Computed values

AlCoNb in Amm2, neutral Co on the Al site (next to 4 Al, 2 Co and 6 Nb), 36-atom cell by r²SCAN -> density of states within about 0.4 eV of the Fermi level 1.003 states/eV per atom